Formula, Symmetry, Functional, Result
Ba2Pt6AsP, R-3m, DFT (r2SCAN), plasma frequency 3.10 eV; square root of the mean-square Fermi velocity 4.17 ×10⁵ m/s; electrical resistivity times electron MFP 22.6 ×10⁻¹⁶ Ω m²; minimum plasma frequency 2.10 eV; largest principal plasma frequency 3.49 eV; ρ × λ (best axis) 18.4 ×10⁻¹⁶ Ω m²
Pd6AgAu3, P21/m, DFT (r2SCAN), nearest-neighbour Pd–Pd distance 2.76 Å; shortest Pd–Au distance 2.77 Å; shortest Ag–Au distance 2.78 Å
La2Sc3, R-3m, DFT (r2SCAN), volume-normalised absorption cross-section of a small spherical particle in water over 400–700 nm 15 μm²/μm³; volume-normalised absorption cross-section of a small spherical particle in water over 700–1350 nm 3.7 μm²/μm³
aluminum rubidium sulfate (RbAl(SO4)2), C2/m, DFT (r2SCAN), me* 0.54 m₀